Calculated properties

Compound  Symmetry  Case  Method  Remark  Electron affinity (EA) [eV]
Ca4PBr5  C2/m  (010) facet, 4.2 Å thin film  DFT-PBEsol  -  2.92
strontium lanthanum gallate (SrLaGaO4)  I4mm  (100) facet, 5.8 Å thin film  DFT-HSE06  -  1.57
ordered GaSe0.5S0.5  Imm2  atomically thin sheet, 1-layer slab  r2SCAN+D3(BJ)  -  3.53
Zn3SSe2  I-4m2  (100) facet, 3.9 Å thin film  DFT-PBEsol  -  3.30
vacancy-ordered double perovskite K2TiCl6  Fm-3m  (111) surface, 5.6 Å film  DFT-r2SCAN  -  4.63
ordered In0.2Ga0.8Sb  Imm2  (010) facet, 10.9 Å thin film  DFT-PBEsol  -  4.04
BaOsF6  R-3  (11-20) facet, 7.5 Å thin film  r2SCAN+D3(BJ)-ATM  -  4.80
ordered KPbAs0.5Sb0.5  P3m1  (11-20) facet, 6.6 Å thin film  HISS  -  2.98
BaCdOPo  P63mc  (11-20) surface, 11.1 Å film  r2SCAN+D4  -  2.77
BaSiF6  R-3m  (11-20) surface, 10.8 Å film  DFT-HSE06  -  1.13
MgHgS2  Cm  (010) surface, 9.4 Å film  DFT-PBEsol  doubtful: the cell's symmetry or starting geometry may have kept it from a lower structure  4.37
MgLu2TiO6  P21/c  (010) facet, 8.3 Å thin film  DFT-r2SCAN  -  2.74